First-principles data

HSE06 gives Nb at the Ti position in ilmenite SnTiO3 a (0/1+) level relative to the valence band maximum of 1.18 eV, a (0/1+) level's depth below the conduction band minimum of 0.71 eV, a (1-/0) level relative to the valence band maximum of 1.51 eV and a (1-/0) level's depth below the conduction band minimum of 0.38 eV.
r²SCAN gives the (110) surface plane of BaSF (space group C2/m) (terminated by Ba over F) a surface energy γ of 0.45 J m⁻².
HSE06 gives the La–Sn complex (La_Hf–Sn_Hf) in monoclinic hafnium(IV) oxide (remark: the host may rearrange around La_Hf(+2)) an E_bind for Fermi level at the host's own trapped hole's level (energy released on pairing) of 0.37 eV.
r2SCAN with HSE06 band edges predicts that Mg at the Cu position in CdCuAgSiS4 (space group I-4) (at the chemical potential limit most favorable to the defect) has a formation energy with the Fermi level at midgap of 0.68 eV.
HSE06 predicts that the (010) surface of K2NaCo(CN)6 (space group P21/c) (ending in N over CN and C, from the bulk band edges) has a CBM depth below vacuum of 2.56 eV.
r2SCAN with HSE06 band edges predicts that N at the Te position in CuLaTeS (space group P2_1/c) has a (1-/0) level relative to the valence band maximum of 0.01 eV and a (1-/0) level's depth below the conduction band minimum of 1.05 eV.
r2SCAN with HSE06 band edges predicts that a P vacancy defect in Al2GaP3 (space group Cc) (Wyckoff position 4a (0.37, 0.42, 0.13)) (remark: further charges may be stable) has an emission bandwidth at 300 K for hole capture by a center of charge 0 of 0.40 eV.
r2SCAN+rVV10 with HSE06 band edges gives Li at the Zn position in ZnTbCsSe3 (space group Cmcm) (remark: further charges may be stable) an unpaired electron number in the q = 0 state of 1 and an unpaired electron number in the q = -1 state of 0.00.
HSE06 gives Mn on Ga's site next to S on N's site in wurtzite GaN (space group P63mc) a M_tot (q = +2) of 3 Bohr magnetons, a M_tot (q = +1) of 4 Bohr magnetons and a M_tot (q = 0) of 5 Bohr magnetons.
r²SCAN predicts that a neutral O vacancy defect in columbite calcium metaniobate (lattice site 8d, (x, y, z) = (0.09, 0.1, 0.6), μ_O at the O-rich limit) has a formation enthalpy of 5.78 eV.
r²SCAN gives a neutral Sr vacancy defect in distrontium stannate (space group P4_2/ncm) (Sr-rich conditions) a defect formation energy without geometry optimisation of 10.31 eV and a ΔM_tot of 2 Bohr magnetons.
r2SCAN+rVV10 gives the (10-10) surface plane of zinc telluride (space group P6_422) (terminated by a half layer of Zn2Te2 over ZnTe) an azimuthally averaged tensile surface stress of 0.3 N/m.
r2SCAN with HSE06 band edges predicts that Ti at the Zr position in hafnium zirconate (space group Cmmm) (at the chemical potential limit most favorable to the defect) has a formation energy with the Fermi level at midgap of 0.32 eV.
r2SCAN+rVV10 gives Rb2H4TeO6 (space group C2/c) an energy cost of exfoliation per unit area (ΔE_exf) of 41.5 meV/Å^2, an E_exf of 128 meV per atom, an exfoliation energy E_exf with the layer frozen at its bulk geometry of 59.4 meV/Å^2 and a monolayer IP of 5.62 eV.
r²SCAN predicts that the (100) surface plane of GaEu (space group C2/m) (terminated by Eu over Eu and 2 Ga) has a surface energy γ of 0.80 J m⁻².
r2SCAN+rVV10 with HSE06 band edges predicts that S vacancy in W2SeS3 (space group P-6m2) (site 2g at 0 0 0.31, in the growth that favours it most) has a formation energy (charge 0, Fermi level at VBM) of 2.12 eV, a formation energy (charge -1, Fermi level at VBM) of 3.19 eV and a formation energy (charge -2, Fermi level at VBM) of 4.44 eV.